{"compound": "Ta2NbMoCo8", "space_group": "P3m1", "method": "GGA-PBEsol", "density of states within about 0.4 eV of the Fermi level [states/eV per atom]": 1.489, "spin polarisation near the Fermi level [%]": -2.98, "largest spin moment on one atom [μB]": 0.307}
{"compound": "Pt4Cu5(100) surface", "space_group": "I4/mmm", "system": "7.9 Å film", "method": "HSE", "work function [eV]": 4.8}